Computed values

Within RPBE ΔSCF on r²SCAN+rVV10 geometries, a surface Mo atom (bonded to 10 Mo, and to O of the adsorbate; 1.2 Å below the adsorbate-free surface's top heavy atom) beside reacted BuPO3H2 (split into C4H10O3P (on Mo) and H (on O)) on O(2×1)/Mo(110) with threefold-hollow adsorption at θ_O = 0.5 (adsorption density 0.55 nm⁻²) (remark: its lab check passed, but had no case like this; other products may be lower) is found to have a Mo 3d5/2 core-level binding energy (CLBE, Fermi-level reference, aligned to one measured peak) of 227.75 eV and a Mo 3d5/2 BE shift from the substrate signal of -0.15 eV.